{"compound": "ordered Hf0.4Ti0.6O2", "space_group": "#166", "method": "SevenNet-l3i5 (machine-learned potential)", "lowest optical phonon at the zone centre (negative if imaginary) [cm⁻¹]": -130.7}